Simulation summary

Within RPBE, atomic O adsorbed on Cu(100), with half a layer of Cl in fourfold hollows (c(2×2)) (surface concentration 0.99E14 cm-2) is found to have a shortest adsorbate–surface O–Cu distance of 1.98 angstrom.